formula & symmetry & case & method & remark & result \\
\hline
Ta3B4 & Immm & r2SCAN structure, axes a < b < c & LAK + Boltzmann transport with a constant mean free path & the same calculation in r2SCAN missed its lab check; a component's sign depends on the scattering that is assumed & weak-field ordinary Hall coefficient at 295 K with the magnetic field along the a axis -2.33 ×10⁻¹⁰ m³/C; ordinary R_H (B ∥ b, B → 0, 295 K) -0.029 ×10⁻¹⁰ m³/C; ordinary Hall coefficient R_0 in the low-field limit (T = 295 K, H ∥ c, negative for electrons) -1.93 ×10⁻¹⁰ m³/C; orientationally averaged weak-field ordinary Hall coefficient at 295 K -1.43 ×10⁻¹⁰ m³/C \\
TiAs2 & Pnnm & r2SCAN structure, axes c < a < b & r²SCAN with spin–orbit coupling + Boltzmann transport with a constant mean free path & the same calculation in r2SCAN missed its lab check; so anisotropic that a polycrystal's value can lie far from the mean & weak-field ordinary Hall coefficient at 295 K with the magnetic field along the a axis -5.75 ×10⁻¹⁰ m³/C; ordinary R_H (B ∥ b, B → 0, 295 K) -2.56 ×10⁻¹⁰ m³/C; ordinary Hall coefficient R_0 in the low-field limit (T = 295 K, H ∥ c, negative for electrons) -43.5 ×10⁻¹⁰ m³/C; orientationally averaged weak-field ordinary Hall coefficient at 295 K -17.3 ×10⁻¹⁰ m³/C \\
La-Cu-Sn compound LaCu2Sn2 & P4/nmm & r2SCAN lattice parameters and atomic positions & LAK + Boltzmann transport with a constant mean free path & the same calculation in r2SCAN missed its lab check & weak-field ordinary Hall coefficient at 295 K with the magnetic field along the a axis 4.49 ×10⁻¹⁰ m³/C; ordinary Hall coefficient R_0 in the low-field limit (T = 295 K, H ∥ c, negative for electrons) 3.10 ×10⁻¹⁰ m³/C; orientationally averaged weak-field ordinary Hall coefficient at 295 K 4.03 ×10⁻¹⁰ m³/C \\
D024 Pt3Ti & - & r2SCAN lattice parameters and atomic positions & HSE06 + Boltzmann transport with a constant mean free path & the same calculation in r2SCAN missed its lab check & weak-field ordinary Hall coefficient at 295 K with the magnetic field along the a axis -9.85 ×10⁻¹⁰ m³/C; ordinary Hall coefficient R_0 in the low-field limit (T = 295 K, H ∥ c, negative for electrons) 81.9 ×10⁻¹⁰ m³/C; orientationally averaged weak-field ordinary Hall coefficient at 295 K 20.7 ×10⁻¹⁰ m³/C \\
Y-Ir compound YIr3 & R-3m & r2SCAN lattice parameters and atomic positions & r²SCAN + Boltzmann transport with a constant mean free path & this method missed its lab check; the bands' parts of the mean Hall coefficient nearly cancel, so unequal scattering could change even its sign & weak-field ordinary Hall coefficient at 295 K with the magnetic field along the a axis 0.593 ×10⁻¹⁰ m³/C; ordinary Hall coefficient R_0 in the low-field limit (T = 295 K, H ∥ c, negative for electrons) 1.25 ×10⁻¹⁰ m³/C; orientationally averaged weak-field ordinary Hall coefficient at 295 K 0.813 ×10⁻¹⁰ m³/C \\
ZrAl3-type InPd3 & I4/mmm & r2SCAN lattice parameters and atomic positions & HSE06 + Boltzmann transport with a constant mean free path & the same calculation in r2SCAN missed its lab check & weak-field ordinary Hall coefficient at 295 K with the magnetic field along the a axis 14.3 ×10⁻¹⁰ m³/C; ordinary Hall coefficient R_0 in the low-field limit (T = 295 K, H ∥ c, negative for electrons) 2.34 ×10⁻¹⁰ m³/C; orientationally averaged weak-field ordinary Hall coefficient at 295 K 10.3 ×10⁻¹⁰ m³/C \\
D0a MoNi3 & - & structure optimized with r2SCAN, axes chosen so that b > c > a & r²SCAN + Boltzmann transport with a constant mean free path & this method missed its lab check; a component's sign depends on the scattering that is assumed; so anisotropic that a polycrystal's value can lie far from the mean & weak-field ordinary Hall coefficient at 295 K with the magnetic field along the a axis 0.521 ×10⁻¹⁰ m³/C; ordinary R_H (B ∥ b, B → 0, 295 K) 1.61 ×10⁻¹⁰ m³/C; ordinary Hall coefficient R_0 in the low-field limit (T = 295 K, H ∥ c, negative for electrons) -0.069 ×10⁻¹⁰ m³/C; orientationally averaged weak-field ordinary Hall coefficient at 295 K 0.689 ×10⁻¹⁰ m³/C \\
Rh & Fm-3m & r2SCAN structure & r²SCAN with spin–orbit coupling + Boltzmann transport with a constant mean free path & the same calculation in r2SCAN missed its lab check & ordinary Hall coefficient R_0 in the weak-field limit at 295 K (negative for electron-like carriers) 0.003 ×10⁻¹⁰ m³/C \\
Y3GaC (yttrium gallium carbide) & Pm-3m & r2SCAN lattice parameters and atomic positions & PBEsol + Boltzmann transport with a constant mean free path & the same calculation in r2SCAN missed its lab check; its Fermi surface is small, so slight doping could change this greatly & ordinary Hall coefficient R_0 in the weak-field limit at 295 K (negative for electron-like carriers) -85.8 ×10⁻¹⁰ m³/C \\
Ti-Pt compound TiPt8 & I4/mmm & r2SCAN lattice parameters and atomic positions & HSE06 + Boltzmann transport with a constant relaxation time & the same calculation in r2SCAN missed its lab check on Hall coefficients for a constant mean free path; the mean Hall coefficient's sign depends on the scattering that is assumed & weak-field ordinary Hall coefficient at 295 K with the magnetic field along the a axis -1.09 ×10⁻¹⁰ m³/C; ordinary Hall coefficient R_0 in the low-field limit (T = 295 K, H ∥ c, negative for electrons) -1.27 ×10⁻¹⁰ m³/C; orientationally averaged weak-field ordinary Hall coefficient at 295 K -1.15 ×10⁻¹⁰ m³/C \\
Sr-Rh compound Sr2Rh & Fm-3m & r2SCAN lattice parameters and atomic positions & LAK + Boltzmann transport with a constant relaxation time & the same calculation in r2SCAN missed its lab check on Hall coefficients for a constant mean free path; the lattice has imaginary phonons at 295 K in one or more functionals & ordinary Hall coefficient R_0 in the weak-field limit at 295 K (negative for electron-like carriers) -3.02 ×10⁻¹⁰ m³/C \\
BaIrGe3 (barium iridium germanide) & I4mm & r2SCAN lattice parameters and atomic positions & PBEsol + Boltzmann transport with a constant relaxation time & the same calculation in r2SCAN missed its lab check on Hall coefficients for a constant mean free path; the mean Hall coefficient's sign depends on the scattering that is assumed & weak-field ordinary Hall coefficient at 295 K with the magnetic field along the a axis 1.88 ×10⁻¹⁰ m³/C; ordinary Hall coefficient R_0 in the low-field limit (T = 295 K, H ∥ c, negative for electrons) 5.89 ×10⁻¹⁰ m³/C; orientationally averaged weak-field ordinary Hall coefficient at 295 K 3.21 ×10⁻¹⁰ m³/C \\
niccolite (AsNi) & - & r2SCAN lattice parameters and atomic positions & LAK + Boltzmann transport with a constant mean free path & the same calculation in r2SCAN missed its lab check; the lattice has imaginary phonons at 295 K in one or more functionals; the mean Hall coefficient's sign depends on the scattering that is assumed & weak-field ordinary Hall coefficient at 295 K with the magnetic field along the a axis 0.358 ×10⁻¹⁰ m³/C; ordinary Hall coefficient R_0 in the low-field limit (T = 295 K, H ∥ c, negative for electrons) -1.29 ×10⁻¹⁰ m³/C; orientationally averaged weak-field ordinary Hall coefficient at 295 K -0.190 ×10⁻¹⁰ m³/C \\
Y-Au-Al compound YAuAl & Pnma & after r2SCAN structural relaxation, unit cell with b < a < c & r²SCAN + Boltzmann transport with a constant relaxation time & this method missed its lab check on Hall coefficients for a constant mean free path; a component's sign depends on the scattering that is assumed; so anisotropic that a polycrystal's value can lie far from the mean & weak-field ordinary Hall coefficient at 295 K with the magnetic field along the a axis 6.77 ×10⁻¹⁰ m³/C; ordinary R_H (B ∥ b, B → 0, 295 K) 1.34 ×10⁻¹⁰ m³/C; ordinary Hall coefficient R_0 in the low-field limit (T = 295 K, H ∥ c, negative for electrons) 3.35 ×10⁻¹⁰ m³/C; orientationally averaged weak-field ordinary Hall coefficient at 295 K 3.82 ×10⁻¹⁰ m³/C \\
Ba7Al4Ge9 (barium aluminum germanide) & Fmm2 & crystal structure from r2SCAN, cell edges c, a, b in order of increasing length & PBEsol + Boltzmann transport with a constant mean free path & the same calculation in r2SCAN missed its lab check; so anisotropic that a polycrystal's value can lie far from the mean & weak-field ordinary Hall coefficient at 295 K with the magnetic field along the a axis 13.4 ×10⁻¹⁰ m³/C; ordinary R_H (B ∥ b, B → 0, 295 K) 0.939 ×10⁻¹⁰ m³/C; ordinary Hall coefficient R_0 in the low-field limit (T = 295 K, H ∥ c, negative for electrons) 4.52 ×10⁻¹⁰ m³/C; orientationally averaged weak-field ordinary Hall coefficient at 295 K 6.28 ×10⁻¹⁰ m³/C \\
TaReSi (tantalum rhenium silicide) & Ima2 & crystal structure from r2SCAN, cell edges c, a, b in order of increasing length & PBEsol + Boltzmann transport with a constant mean free path & the same calculation in r2SCAN missed its lab check & weak-field ordinary Hall coefficient at 295 K with the magnetic field along the a axis 12.0 ×10⁻¹⁰ m³/C; ordinary R_H (B ∥ b, B → 0, 295 K) -7.55 ×10⁻¹⁰ m³/C; ordinary Hall coefficient R_0 in the low-field limit (T = 295 K, H ∥ c, negative for electrons) 3.52 ×10⁻¹⁰ m³/C; orientationally averaged weak-field ordinary Hall coefficient at 295 K 2.66 ×10⁻¹⁰ m³/C \\
CsCl-type AlRh & - & r2SCAN lattice parameters and atomic positions & LAK + Boltzmann transport with a constant relaxation time & the same calculation in r2SCAN missed its lab check on Hall coefficients for a constant mean free path; the mean Hall coefficient's sign depends on the scattering that is assumed & ordinary Hall coefficient R_0 in the weak-field limit at 295 K (negative for electron-like carriers) 1.23 ×10⁻¹⁰ m³/C \\
L12 TiPd3 & Pm-3m & r2SCAN structure & HSE06 + Boltzmann transport with a constant relaxation time & the same calculation in r2SCAN missed its lab check on Hall coefficients for a constant mean free path; the mean Hall coefficient's sign depends on the scattering that is assumed & ordinary Hall coefficient R_0 in the weak-field limit at 295 K (negative for electron-like carriers) 14.4 ×10⁻¹⁰ m³/C \\
rutile TaO2 & P42/mnm & r2SCAN structure & r²SCAN + Boltzmann transport with a constant relaxation time & this method missed its lab check on Hall coefficients for a constant mean free path; the lattice has imaginary phonons at 295 K in one or more functionals; so anisotropic that a polycrystal's value can lie far from the mean & weak-field ordinary Hall coefficient at 295 K with the magnetic field along the a axis -1.70 ×10⁻¹⁰ m³/C; ordinary Hall coefficient R_0 in the low-field limit (T = 295 K, H ∥ c, negative for electrons) -4.06 ×10⁻¹⁰ m³/C; orientationally averaged weak-field ordinary Hall coefficient at 295 K -2.48 ×10⁻¹⁰ m³/C \\
CsCl-type TlY & Pm-3m & r2SCAN lattice parameters and atomic positions & r²SCAN + Boltzmann transport with a constant relaxation time & this method missed its lab check on Hall coefficients for a constant mean free path & ordinary Hall coefficient R_0 in the weak-field limit at 295 K (negative for electron-like carriers) -8.82 ×10⁻¹⁰ m³/C \\
AlB2-type B2Lu & P6/mmm & r2SCAN lattice parameters and atomic positions & LAK + Boltzmann transport with a constant mean free path & the same calculation in r2SCAN missed its lab check & weak-field ordinary Hall coefficient at 295 K with the magnetic field along the a axis 0.370 ×10⁻¹⁰ m³/C; ordinary Hall coefficient R_0 in the low-field limit (T = 295 K, H ∥ c, negative for electrons) -0.842 ×10⁻¹⁰ m³/C; orientationally averaged weak-field ordinary Hall coefficient at 295 K -0.034 ×10⁻¹⁰ m³/C \\
InMo6S8 & R-3 & r2SCAN structure & LAK + Boltzmann transport with a constant relaxation time & the same calculation in r2SCAN missed its lab check on Hall coefficients for a constant mean free path; the mean Hall coefficient's sign depends on the scattering that is assumed & weak-field ordinary Hall coefficient at 295 K with the magnetic field along the a axis 1.42 ×10⁻¹⁰ m³/C; ordinary Hall coefficient R_0 in the low-field limit (T = 295 K, H ∥ c, negative for electrons) 10.1 ×10⁻¹⁰ m³/C; orientationally averaged weak-field ordinary Hall coefficient at 295 K 4.31 ×10⁻¹⁰ m³/C \\
Rh5Si3 & Pbam & r2SCAN structure, axes c < a < b & LAK + Boltzmann transport with a constant mean free path & the same calculation in r2SCAN missed its lab check & weak-field ordinary Hall coefficient at 295 K with the magnetic field along the a axis 2.29 ×10⁻¹⁰ m³/C; ordinary R_H (B ∥ b, B → 0, 295 K) 2.76 ×10⁻¹⁰ m³/C; ordinary Hall coefficient R_0 in the low-field limit (T = 295 K, H ∥ c, negative for electrons) 0.230 ×10⁻¹⁰ m³/C; orientationally averaged weak-field ordinary Hall coefficient at 295 K 1.76 ×10⁻¹⁰ m³/C \\
CaPtSi & P213 & r2SCAN structure & r²SCAN with spin–orbit coupling + Boltzmann transport with a constant relaxation time & the same calculation in r2SCAN missed its lab check on Hall coefficients for a constant mean free path & ordinary Hall coefficient R_0 in the weak-field limit at 295 K (negative for electron-like carriers) 10.3 ×10⁻¹⁰ m³/C \\
base-centered orthorhombic (BCO) NiTi & - & structure optimized with r2SCAN, axes chosen so that b > c > a & HSE06 + Boltzmann transport with a constant relaxation time & the same calculation in r2SCAN missed its lab check on Hall coefficients for a constant mean free path & weak-field ordinary Hall coefficient at 295 K with the magnetic field along the a axis -7.30 ×10⁻¹⁰ m³/C; ordinary R_H (B ∥ b, B → 0, 295 K) 1.07 ×10⁻¹⁰ m³/C; ordinary Hall coefficient R_0 in the low-field limit (T = 295 K, H ∥ c, negative for electrons) -5.35 ×10⁻¹⁰ m³/C; orientationally averaged weak-field ordinary Hall coefficient at 295 K -3.86 ×10⁻¹⁰ m³/C \\
Ba-Ga-Sn compound Ba5Ga5Sn & P-6m2 & r2SCAN lattice parameters and atomic positions & r²SCAN + Boltzmann transport with a constant mean free path & this method missed its lab check; may not be converged & weak-field ordinary Hall coefficient at 295 K with the magnetic field along the a axis 15.0 ×10⁻¹⁰ m³/C; ordinary Hall coefficient R_0 in the low-field limit (T = 295 K, H ∥ c, negative for electrons) -3.54 ×10⁻¹⁰ m³/C; orientationally averaged weak-field ordinary Hall coefficient at 295 K 8.80 ×10⁻¹⁰ m³/C \\
Hf5Si3 (hafnium silicide) & P6_3/mcm & r2SCAN lattice parameters and atomic positions & LAK + Boltzmann transport with a constant mean free path & the same calculation in r2SCAN missed its lab check; the mean Hall coefficient's sign depends on the scattering that is assumed & weak-field ordinary Hall coefficient at 295 K with the magnetic field along the a axis -1.62 ×10⁻¹⁰ m³/C; ordinary Hall coefficient R_0 in the low-field limit (T = 295 K, H ∥ c, negative for electrons) -1.37 ×10⁻¹⁰ m³/C; orientationally averaged weak-field ordinary Hall coefficient at 295 K -1.54 ×10⁻¹⁰ m³/C \\
CaCu4P2 (calcium copper phosphide) & P4_2/mnm & r2SCAN lattice parameters and atomic positions & HSE06 + Boltzmann transport with a constant mean free path & the same calculation in r2SCAN missed its lab check; so anisotropic that a polycrystal's value can lie far from the mean & weak-field ordinary Hall coefficient at 295 K with the magnetic field along the a axis 4.38 ×10⁻¹⁰ m³/C; ordinary Hall coefficient R_0 in the low-field limit (T = 295 K, H ∥ c, negative for electrons) -19.4 ×10⁻¹⁰ m³/C; orientationally averaged weak-field ordinary Hall coefficient at 295 K -3.55 ×10⁻¹⁰ m³/C \\
SrPdSi & P213 & r2SCAN structure & LAK + Boltzmann transport with a constant mean free path & the same calculation in r2SCAN missed its lab check & ordinary Hall coefficient R_0 in the weak-field limit at 295 K (negative for electron-like carriers) 11.8 ×10⁻¹⁰ m³/C \\
Lu2ReC2 & Pnma & r2SCAN structure, axes b < a < c & PBEsol + Boltzmann transport with a constant mean free path & the same calculation in r2SCAN missed its lab check & weak-field ordinary Hall coefficient at 295 K with the magnetic field along the a axis -3.02 ×10⁻¹⁰ m³/C; ordinary R_H (B ∥ b, B → 0, 295 K) 14.2 ×10⁻¹⁰ m³/C; ordinary Hall coefficient R_0 in the low-field limit (T = 295 K, H ∥ c, negative for electrons) -1.80 ×10⁻¹⁰ m³/C; orientationally averaged weak-field ordinary Hall coefficient at 295 K 3.11 ×10⁻¹⁰ m³/C \\
HfNi2Si2 (hafnium nickel silicide) & I4/mmm & r2SCAN lattice parameters and atomic positions & r²SCAN + Boltzmann transport with a constant mean free path & this method missed its lab check & weak-field ordinary Hall coefficient at 295 K with the magnetic field along the a axis 1.04 ×10⁻¹⁰ m³/C; ordinary Hall coefficient R_0 in the low-field limit (T = 295 K, H ∥ c, negative for electrons) 0.164 ×10⁻¹⁰ m³/C; orientationally averaged weak-field ordinary Hall coefficient at 295 K 0.747 ×10⁻¹⁰ m³/C \\
AsCNb2 MAX phase & P6_3/mmc & r2SCAN lattice parameters and atomic positions & LAK + Boltzmann transport with a constant relaxation time & the same calculation in r2SCAN missed its lab check on Hall coefficients for a constant mean free path & weak-field ordinary Hall coefficient at 295 K with the magnetic field along the a axis -1.44 ×10⁻¹⁰ m³/C; ordinary Hall coefficient R_0 in the low-field limit (T = 295 K, H ∥ c, negative for electrons) -1.51 ×10⁻¹⁰ m³/C; orientationally averaged weak-field ordinary Hall coefficient at 295 K -1.46 ×10⁻¹⁰ m³/C \\